Computed values

Crystal; Symmetry; Case; Functional; Result; experimental value
CsCl-type VFe; -; -; PBEsol+SOC; "density of states within about 0.2 eV of the Fermi level 1.352 states/eV per atom; largest spin moment on one atom 0.906 μB; largest orbital moment on one atom, in size 0.014 μB"; ordered moment 0.9 μB (for Fe, ordered alloy, sublattice average, slight atomic disorder, neutron diffraction)
In4NAs3; P3m1; under 1.5 GPa pressure; DFT-r2SCAN; density of states within about 0.2 eV of the Fermi level 0.072 states/eV per atom; -